Computed values

Task: estimate the PBE result for the (11-20) surface of Li2BiNbO6 (R-3) (5.3 Å film).
Answer: electron affinity (EA) 5.62 eV

Q: What does revPBE give for the (100) facet of Al5AsP4 (I-4, No. 82) (8.8 Å slab)?
A: The electron affinity (EA) is 4.52 eV.

Task: estimate the PBE result for the (110) surface of zinc-blende GaN (F-43m) (8.0 Å film).
Answer: electron affinity (EA) 4.10 eV
In experiments on GaN (P63mc), the electron affinity is 4.06 eV (approximate).

Task: estimate the PBEsol result for a slab model of the (100) surface of AgOPTh (approximately 8 Å thick, indexed in the ordered unit cell, with Hf on the outermost Th sites).
Answer: electron affinity (EA) 3.77 eV

Q: What does rSCAN give for the (11-20) surface of CuPt-ordered InAlP2 (R3m) (8.0 Å film)?
A: The electron affinity (EA) is 4.12 eV.

Task: estimate the HSE06+D3(BJ) result for a slab model of the (11-20) surface of BInP2 (approximately 7 Å thick, indexed in the ordered unit cell, with Sb on the outermost P sites).
Answer: electron affinity (EA) 4.05 eV

Q: What does r2SCAN+rVV10 give for the (100) facet of Al5As2N3 (I-4m2, No. 119) (7.1 Å slab)?
A: The electron affinity (EA) is 3.71 eV.

Task: estimate the LDA result for the (010) facet of Ge2SSe (Cm, No. 8) (9.6 Å slab).
Answer: electron affinity (EA) 4.50 eV

Task: estimate the PBE+D3(BJ) result for a two-dimensional (2D) nanosheet of BiSb3Se3Te3 (Pm, No. 6) (1 monolayer) (remark: doubtful).
Answer: electron affinity (EA) 4.27 eV

Task: estimate the HSE06@PBE result for the (100) facet of GeSe4Tl2Zn (I-42m, No. 121) (11.9 Å slab).
Answer: electron affinity (EA) 4.84 eV

Q: What does PBEsol give for a slab model of the (001) surface of O2Ti (approximately 14 Å thick, with Se on the outermost O sites)?
A: The electron affinity (EA) is 5.08 eV.

Q: What does AM05 give for a two-dimensional (2D) nanosheet of Bi3S6Sb (remark: doubtful)?
A: The electron affinity (EA) is 4.27 eV.

Q: What does optB88-vdW give for the (100) facet of InN6Sc5 (C2/m, No. 12) (14.3 Å slab)?
A: The electron affinity (EA) is 3.61 eV.

Q: What does PBEsol give for a two-dimensional (2D) nanosheet of MoSeTe3W (C2/m, No. 12) (1 monolayer) (remark: doubtful)?
A: The electron affinity (EA) is 3.81 eV.

Task: estimate the PBE+D3(BJ) result for the (110) facet of alpha-Li2O (4.9 Å slab).
Answer: electron affinity (EA) 1.49 eV

Task: estimate the r2SCAN+rVV10 result for the (110) facet of double perovskite Ba2NbO6Y (12.0 Å slab).
Answer: electron affinity (EA) 2.59 eV